DFT results

formula & symmetry & method & result \\
\hline
Sc2NiAuC & P4/mmm & DFT (r2SCAN) & electronic density of states N(EF) with SO coupling 0.59 per eV per atom \\
BaGeS₂ & Pmc2₁ & r²SCAN+rVV10 & Ge NQCC (absolute value) 79.0 MHz; highest-frequency Ge NQR line 13.2 MHz \\
LiSrPuCl6 & P-31c & r²SCAN+U & magnetization 0.23 T \\
BaNd₂In₂O₇ & P4₂/mnm & DFT (r2SCAN) & E(VB) − E(VB−1) 0.00 eV \\